{"compound": "amorphous In-Ga oxide (In:Ga = 1:1)", "system": "O atom (neighbours Ga at 1.94 Å (which has 3 O), Ga at 2.08 Å (5 O), In at 2.24 Å (6 O), In at 2.26 Å (6 O); 2.79 Å from the defect) at an O vacancy holding two H (charge +1; as H2; the missing O was bonded to 1 In and 2 Ga; nearest metals Ga at 1.8 Å, In at 2.1 Å, Ga at 3.0 Å, Ga at 3.0 Å and Ga at 3.2 Å)", "method": "DFT (r2SCAN)", "remark": "not checked against measurements; a learned potential made the glass; it may ionize in a larger cell; this form is never the stable one in HSE06", "isotropic ¹⁷O hyperfine coupling [MHz]": -44.8, "principal ¹⁷O hyperfine value (smallest in size) [MHz]": -38.1, "principal ¹⁷O hyperfine value (middle in size) [MHz]": -38.3, "principal ¹⁷O hyperfine value (largest in size) [MHz]": -58.1}